## wurtzite CdS (P63mc), Cr on Cd's site, with the pure elements as reservoirs
r²SCAN+rVV10 with HSE06 band edges results
remark: not checked against measurements
formation energy with Fermi level in mid gap: 0.61 eV
most stable charge with Fermi level in mid gap: 1 e

## C_Se in free-standing monolayer 2H-WSe₂
rev-vdW-DF2 results
most stable charge with Fermi level in mid gap: 0.00 e

## Al₀.₈₃Sc₀.₁₇N:La (12.5 cat%), layered hexagonal structure with the layers fixed flat, 0 GPa, Al₃₄Sc₈La₆N₄₈ quasirandom supercell, single configuration
HSE06 on r²SCAN+rVV10 geometries results
remark: not checked against measurements
highest filled level relative to the wurtzite phase's (aligned at the anions): 0.44 eV
lowest empty level relative to the wurtzite phase's (aligned at the anions): -0.34 eV

## gas-phase reaction HfCl3(NEt2) → HfCl3(NHEt) + C2H4
transition-state theory on ωB97M-V//PBE0-D3(BJ) results
remark: not checked against measurements
log10 of the high-pressure rate constant in s⁻¹ (200 °C): -22.8
log10 of the high-pressure rate constant in s⁻¹ (300 °C): -16.5
log10 of the high-pressure rate constant in s⁻¹ (400 °C): -12.0

## gaseous GeHI3⁺, doublet, rearranged, cation of: triiodogermane
ωB97X-D3(BJ) results
zero-point energy: 0.282 eV
lowest harmonic wavenumber: 63 cm-1
highest harmonic wavenumber: 2252 cm-1

## GaEt3 adsorbed on bare amorphous InGaZnO4, coverage 0.86 per nm², reacted: split into GaC4H10 (on O) and C2H5 (on Ga), 1 Ga-C bond opened
RPBE-D3//r²SCAN+rVV10 results
remark: not checked against measurements; one small patch, and a learned potential made the glass; other products may be lower
reactive adsorption energy from the gas (negative if exothermic): -2.62 eV

## the reaction cyclo[CH(SiCl)CHCHCHCH]* → cyclo[CH(Si)CHCHCHCH]* + Cl* on Si-terminated MnP-type RhSi(011) (axes b < a < c)
harmonic transition-state theory on r²SCAN+rVV10//rev-vdW-DF2 results
remark: the same calculation in rev-vdW-DF2 missed its lab check on barriers
log10 of the forward rate constant in s⁻¹ (200 °C): 9.4
log10 of the forward rate constant in s⁻¹ (300 °C): 10.0
log10 of the forward rate constant in s⁻¹ (400 °C): 10.4
log10 of the backward rate constant in s⁻¹ (300 °C, per site at unit coverages): 11.7

## regular Zn-O bonding site near the all-amorphous interface of Al₂O₃ on InGaZn₄O₇, 0.2 Å into the amorphous Al2O3 from interface 1, total charge 0, reaction: among the atoms of Zn-O + HF, a step that breaks Zn-O, O-H, O-Al, Al-O, Al-O, Al-O, Al-O and F-H and forms Ga-O, O-Al, O-Al, O-Al, Al-O, Al-F, Al-O, Al-O, Al-O, Al-F, Al-O and O-H
r2SCAN results
remark: one path at one site in one model; a more direct path may be much lower; an end point may not be fully relaxed; more than one step, with one saddle converged; the products have a lower arrangement; not checked against measurements
reverse barrier: 0.74 eV

## baddeleyite-type hafnia, substitutional Re impurity at the Hf site (Re_{Hf}), μ_tot(q = 0) = 3 μB, μ_tot(q = -1) = 2 μB
HSE06 results
remark: such energies were too low in their lab check
vertical emission energy if radiative (electron capture at charge 0): 0.25 eV
vertical photoionization energy (electron release from charge -1): 1.91 eV

## OH-functionalized amorphous SiO₂ at 4.1 OH/nm², etch step (*O)3SiF + HF(g) + iPrOH(g) → (*O)2SiF2 + *OH + CH3(CH(CH3)(OH))(g) (HF breaking the Si-O back bond, with iPrOH as the proton's relay), Si center, neighbors before reaction F (1.58 Å), O (1.60 Å), O (1.61 Å) and O (1.63 Å), scission of the 1.61 Å bond, 1.45 nm² cell
HSE06-D3(BJ)//r²SCAN+rVV10 results
remark: one patch of a glass that a learned potential made; one site of one small amorphous model; the reference surface relaxed to a lower form; the surface is metastable, as it has a lower form
calculated gap of the thin slab with its surface states (before the step): 7.35 eV
highest occupied level of the slab (before the step, relative to vacuum): -9.27 eV
lowest unoccupied level of the slab (before the step, relative to vacuum): -1.92 eV
calculated gap of the thin slab with its surface states (after the step, with any gaseous product gone): 7.31 eV
highest occupied level of the slab (after the step, with any gaseous product gone, relative to vacuum): -9.08 eV
lowest unoccupied level of the slab (after the step, with any gaseous product gone, relative to vacuum): -1.77 eV

## hcp Ru Σ7 (0001) twist grain boundary containing W, solute coverage of one atom per 1.33 nm²
r2SCAN results
remark: not checked against measurements
free-surface segregation energy from a substitutional site in bulk Ru (negative if bound) (solute left where the cleavage finds it): 0.05 eV

## parallel-oriented BN bilayer during a lateral shift of its top layer from Ab Bc to Ab Ca stacking, biaxially strained by -4%, stacking written from the bottom layer up, anion sites capitalized
optB86b-vdW results
remark: not checked against measurements
lattice constant (fixed at the lone layer's with this strain): 2.410 Å
change in the electrostatic potential step (vacuum above minus below): -228.9 mV
switchable 2D polarization (half the magnitude of the change in the vertical dipole per area): 1.013 pC/m
2D elastic constant C11 of one layer: 370.8 N/m
2D elastic constant C12 of one layer: 122.0 N/m

## amorphous In-Zn mixed oxide with a molar In-to-Zn ratio of 1:1, O atom (neighbours Zn at 1.87 Å (which has 4 O), Zn at 2.01 Å (5 O), In at 2.18 Å (6 O), In at 2.18 Å (6 O)), melt-quench model no. 3, without defects
r²SCAN ΔSCF results
remark: not checked against measurements; a learned potential made the glass
core-level O 1s binding-energy shift (relative to its element's mean in the defect-free film): 0.49 eV

## surface reaction Si₂H₆(ads) → SiH₃SiH₂(ads) + H(ads) on ScSi(010) with mixed Sc/Si termination (c < a < b)
optB88-vdW//rev-vdW-DF2 results
remark: not checked against measurements
reaction energy (each species adsorbed separately): -0.38 eV

## bare copper(111), bis(ethylcyclopentadienyl)ruthenium adsorbed on a full inhibitor layer of aniline (bound by aniline → C6H6N* + ½ H2; 5.4 per nm²), less one molecule per cell,, 1.48 nm² supercell
optB88-vdW//r²SCAN+rVV10 results
remark: not checked against measurements
molecular adsorption energy (negative if bound): -0.90 eV

## the gas-phase dissociation 1-C4F8⁺ → C2F5 + C2F3⁺, parent molecule: octafluoro-1-butene
ωB97M-V//ωB97X-D3(BJ) results
remark: not checked against measurements; a ground state's spin is unsure
dissociation energy at 0 K: 4.28 eV

## CH₃N(CH₃)CCH* dissociation into N(CH₃)₂* and CHC* on the Al/Ni-terminated NiAl(110) surface
rev-vdW-DF2 results
remark: this method missed its lab check
activation barrier from the adsorbed reactant: 0.75 eV
energy of the transition state relative to the gas-phase reactant: -1.69 eV

## hydrogen interstitial (H_i) in a-In-Ga-Zn-O with In:Ga:Zn = 2:3:1, site-averaged (n = 9), hydroxyl O bound to 1 In and 1 Ga
HSE06 results
remark: a learned potential made the glass; not checked against measurements
lowest single-hop barrier (charge +1, the proton moves to another O): 0.69 eV

## Ta_W in free-standing monolayer 2H-WTe₂
r²SCAN+rVV10 with spin–orbit coupling results
remark: a carrier spreads over the cell; such values missed their lab check
transition level above valence band (0/-1): 0.32 eV
transition level below conduction band (0/-1): 0.54 eV
transition level relative to the vacuum level (0/-1): -4.27 eV

## gaseous GeCl2(OH)2, name: dichlorodihydroxygermane
binary-encounter-Bethe (BEB) theory on Hartree-Fock orbitals with an ωB97M-V threshold results
remark: not checked against measurements
total electron-impact ionization cross section at 12 eV: 0.00751 Å²
total electron-impact ionization cross section at 15 eV: 0.738 Å²
total electron-impact ionization cross section at 20 eV: 3.18 Å²
total electron-impact ionization cross section at 30 eV: 7.00 Å²
total electron-impact ionization cross section at 50 eV: 10.5 Å²
total electron-impact ionization cross section at 70 eV: 11.4 Å²

## loss of NH₂ from SiF(NH₂)₃ to give SiF(NH₂)₂ in the gas phase
B2GP-PLYP-D3(BJ)//ωB97X-D3(BJ) results
remark: not checked against measurements
bond dissociation energy at 0 K: 4.84 eV

## Si–C bond cleavage in the SiC or SiCO cluster model Si(OH)₃-C(SiH₃)₃ by HF in aqueous solution, plus 3 explicit H2O, etchant conc. 1 M, proceeding associatively
ωB97M-V/C-PCM//B3LYP-D4 results
remark: this method missed its lab check; no saddle was found, so a constrained structure stands in for it
Gibbs energy of the second transition state relative to the separated reactants (Si-C breaks, 25 °C): 118.8 kJ/mol

## LuSi (Cmcm), r2SCAN structure, axes c < a < b
r²SCAN + Boltzmann transport with a constant mean free path results
remark: this method missed its lab check; so anisotropic that a polycrystal's value can lie far from the mean
ordinary weak-field Hall coefficient at 295 K (negative if electron-like) (field along a): 0.196 ×10⁻¹⁰ m³/C
ordinary weak-field Hall coefficient at 295 K (negative if electron-like) (field along b): 0.426 ×10⁻¹⁰ m³/C
ordinary weak-field Hall coefficient at 295 K (negative if electron-like) (field along c): 1.17 ×10⁻¹⁰ m³/C
ordinary weak-field Hall coefficient at 295 K (negative if electron-like) (averaged over directions): 0.598 ×10⁻¹⁰ m³/C

## free-standing Hf₀.₅Zr₀.₅O₂ slab (parent phase: monoclinic P21/c, orientation: (-111), cation layers: 5), alternating Hf and Zr planes, 1 HCl adsorbed per 44 Å² cell on each surface
r²SCAN+rVV10 results
remark: not checked against measurements
surface stress along the cell's 6.73 Å edge (positive if tensile): 2.63 N/m
surface stress perpendicular to the cell's 6.73 Å edge (positive if tensile): 2.27 N/m
magnitude of the shear surface stress along the cell's 6.73 Å edge: 0.53 N/m

## Cl-Si(100) surface (2×1, 1 Cl on each dimer atom), etch step (*Si)2(*SiCl)SiCl + HCl(g) → (*Si)(*SiCl)SiCl2 + *SiH (HCl breaking the Si-Si back bond; biaxially strained by +2%), 1.23 nm² surface cell
HSE06-D3(BJ)//r²SCAN+rVV10 with a ωB97M-V cluster correction results
remark: r2SCAN+rVV10 missed its lab check on barriers
activation barrier (from the adsorbed state): 1.67 eV
transition-state energy (relative to the separated reactants): 1.52 eV
reverse barrier: 1.57 eV
overall barrier (largest rise from any state to a later one): 1.67 eV

## process LaOF(g) + e⁻ → LaF(g) + O⁺(g) + 2e⁻
CCSD(T)//ωB97X-D3(BJ) results
remark: not checked against measurements
thermochemical threshold energy at 0 K: 20.85 eV

## W on the Mo site at the (112)[1-10] symmetric tilt grain boundary in C11b MoSi₂, solute coverage of one atom per 0.82 nm²
RPBE results
remark: not checked against measurements
segregation energy from a substitutional site in bulk MoSi2 (negative if bound) (most stable site): -0.03 eV

## a-Al₂O₃ with an OH site density of 7.2 sites/nm², reaction Hf(NEtMe)4 → HfC12H32N4(H)* (in which the surface's O-H bond parts, with what it took from the surface in brackets; Hf(NEtMe)4 = tetrakis(ethylmethylamido)hafnium), 2.22 nm² supercell
optB88-vdW//r²SCAN+rVV10 results
remark: not checked against measurements; one patch of a glass that a learned potential made; the slab has a lower form
reaction energy (from the separated reactants to the adsorbed products): -2.61 eV

## gas-phase dissociative ionization e⁻ + SnMe(vinyl) → Sn(vinyl)⁺ + CH3 + 2 e⁻
B2GP-PLYP-D3(BJ)//ωB97X-D3(BJ) results
remark: not checked against measurements
thermochemical threshold energy at 0 K: 9.01 eV

## gas-phase dissociative electron attachment e⁻ + Co(MeCp)(CO)2 → Co(CO)2 + MeCp⁻
PBE0-D3(BJ)//ωB97X-D3(BJ) results
remark: not checked against measurements
thermochemical threshold energy at 0 K: 1.80 eV

## diffusion of the Ti vacancy along the coincidence interface of C54 TiSi2(001) with bcc Ta(110), matched at 6:15 surface cells, rotated by 10.7°, Ta strained by 1.6% and 0.2%, with a the shortest axis and c the longest
r2SCAN results
remark: this method missed its lab check; an idealized interface
segregation energy from the same defect in bulk TiSi2 (negative if bound): -2.38 eV

## clean Ge(001)-2×1, reaction PH3(g) → PH2* + H* (dissociative adsorption; PH2 goes to the Ge atom and H to the P atom) at the two atoms of one dimer (bare Ge and bare P), 2.56 nm² cell
r²SCAN+rVV10 results
remark: not checked against measurements; the adsorbed state is at another site
adsorption energy before reaction (negative if bound): -1.09 eV